First-principles data

With B2GP-PLYP-D3(BJ)//ωB97X-D3(BJ), we obtain for the Pb⁺ + F + 2e⁻ channel of gas-phase PbF electron ionization (remark: not checked against measurements) a 0 K thermochemical threshold energy of 11.05 eV.
With RPBE ΔSCF on r2SCAN+rVV10 geometries, we obtain for a C atom (bonded to H and 2 C, and to Si and Co of the surface) of intact adsorbed MgCp2 on pristine CoSi2(111) terminated by a complete Si–Co–Si triple layer (0.91 nm⁻² coverage) (remark: its lab check passed, but had no case like this; partly dissociated, with a bond stretched by over 18%) a C 1s core-level binding energy (CLBE, Fermi-level reference, aligned to one measured peak) of 284.57 eV.
With PW6B95-D3(BJ)//ωB97X-D3(BJ), we obtain for the homogeneous gas reaction in which InF3 and BH3 swap ligands to yield InHF2 and BH2F (remark: not checked against measurements) a singlet TS enthalpy at 298 K with respect to the isolated reactants (step 2 of 2) of -135.0 kJ/mol.
With r2SCAN, we obtain for an O atom (bonded to 2 In and 1 Ga at 1.84 to 2.17 Å) in amorphous InGaZnO4 (cooled at 270 K/ps) (defect-free, quenched sample 1) (remark: such values missed their lab check; a learned potential made the glass) a C_Q (e²qQ/h) of ¹⁷O of 6.17 MHz and an EFG asymmetry parameter η of 0.34.
With optB88-vdW//rev-vdW-DF2, we obtain for the reaction Ru(EtCp)2* → Ru(EtCp)* + (EtCp)* on Al-terminated RuAl(100) (remark: this method puts whole depositions too far uphill) a ΔE of reaction with adsorbates at infinite separation of -1.94 eV.
Calculations on an adlayer of SiCl on Si-terminated Mo5Si3(110) (1.01 nm² cell) with optB88-vdW//rev-vdW-DF2 (remark: not checked against measurements; at best metastable in rev-vdW-DF2) yield an average formation energy ΔE_form per adsorbed species at 9.9 adsorbates/nm², with gaseous SiH4, HCl and H2 as references of -0.95 eV.
With LDA, we obtain for polar orthorhombic (Pca21) HfO2 with Ti on 6.25% of the cation sites ((111) film at 0% biaxial strain, one quasi-random Hf30Ti2O64 cell) (remark: not checked against measurements) a lattice parameter a of 5.172 angstrom, a b-axis lattice constant of 4.956 angstrom and a c-axis lattice constant of 4.979 angstrom.
Calculations on the reaction GaCl3(g) → GaCl2* + Cl* (dissociative adsorption; GaCl2 goes to the Ge atom and Cl to the Si atom) at the two atoms of one dimer (bare Si and bare Ge) on otherwise H-covered Si(001)-2×1 (2.36 nm² cell) with rev-vdW-DF2//r2SCAN+rVV10 (remark: not checked against measurements) yield a reaction energy with the separated reactants as the zero of energy, to the product of -2.39 eV.
With PBE0-D3(BJ) on r2SCAN+rVV10 geometries, we obtain for one CH4 molecule in amorphous organosilicate dielectric (SiCOH) containing one -CH3 group per silicon atom (simulated as Si22C22O33H66) (closest guest–host pair H···O at 2.25 Å, in one cell's bottleneck centred 1.79 Å from the nearest atom of the glass without the guest) (remark: not checked against measurements; the glass is a bond-switching model; one of the path's saddles is unconfirmed, so the barrier may be too low; a lower path may be missing) an activation energy for permeation, from the gas phase to the top of the easiest path through the glass of 0.32 eV and a percolation barrier for diffusion through the glass, measured from the deepest site of 0.62 eV.
With transition-state theory with Eckart tunneling on PW6B95-D3(BJ)//ωB97X-D3(BJ), we obtain for the gas-phase silylation WBr5 + SiH4 → W(SiH3)Br4 + HBr (remark: not checked against measurements; a structure keeps a stray imaginary mode; strong spin-orbit coupling is left out) a log10 rate constant (cm3 molecule-1 s-1, 100 °C, high-P limit) of -25.8, a log10 rate constant (cm3 molecule-1 s-1, 200 °C, high-P limit) of -23.0, a log10 rate constant (cm3 molecule-1 s-1, 300 °C, high-P limit) of -21.2 and a log10 rate constant (cm3 molecule-1 s-1, 400 °C, high-P limit) of -19.9.
Calculations on the reaction Al(CH3CH(CH3)O)(N(CH3)2)2* → Al(N(CH3)2)2* + CH3CH(CH3)O* on Al-terminated γ-TiAl(110) with r2SCAN+rVV10//rev-vdW-DF2 (remark: this method puts whole depositions too far uphill; the slab's lower magnetic state isn't used) yield a ΔE of reaction with adsorbates at infinite separation of 0.12 eV.
Calculations on a peroxide defect formed by hole self-trapping (charge state +2) in amorphous In-Ga-Zn-O (In:Ga:Zn = 4:1:1) (on atoms within a few Å of an O site at the top of the valence band, originally bonded to Zn at 2.01 Å, Zn at 2.02 Å, In at 2.13 Å, In at 2.27 Å, Fermi level at the conduction band minimum, against the perfect film) with r2SCAN (remark: a learned potential made the glass; not checked against measurements, and a related check on crystals missed; one site in one model) yield a ΔEf (charge +2) of 1.99 eV.
Calculations on the reaction of liquid water with GeH(SiH3)(OH)-H (a cluster model of SiGe) that breaks the Ge-H bond (direct mechanism in pure water, no adduct, 3 extra explicit H2O) with DLPNO-CCSD(T)/CBS//B3LYP-D4 plus ωB97M-V/SMD solvation (remark: this method missed its lab check; ωB97M-V's barriers for Ge and SiGe are far above those from measured etch rates) yield an activation free energy at 25 °C (largest rise from the reactants or any earlier minimum) of 181.5 kJ/mol and a log10(k_Eyring/s⁻¹) per bond at 25 °C in pure water of -19.0.
Calculations on the Cl dopant at the O site of amorphous Ga-Zn-O with cation ratio Ga:Zn = 1:5 (charge +1, as a chloride ion, with Cl bonded to Zn at 2.23 Å, Zn at 2.48 Å, Zn at 2.74 Å, Zn at 2.76 Å, Zn at 2.80 Å) with r2SCAN (remark: a learned potential made the glass) yield a highest defect-mode frequency in the harmonic, fixed-host approximation of 283 cm⁻¹ and a Bader charge on that Cl atom of -0.65 e.
With PBE0-D3(BJ), we obtain for the gas-phase reaction WCl3(OH)3 → WCl2(OH)3 + Cl a bond dissociation enthalpy (BDE) at 298 K of 243.5 kJ/mol and an entropy change of the reaction at 298 K and 1 bar of 144 J/(mol K).
Calculations on the gas-phase reaction Al(CH2CHCH2)(CH3)2 → AlH(CH3)2 + CH2CCH2 with RPBE//PBE0-D3(BJ) (remark: the same calculation in ωB97M-V missed its lab check) yield a 298 K enthalpy of reaction of 136.2 kJ/mol.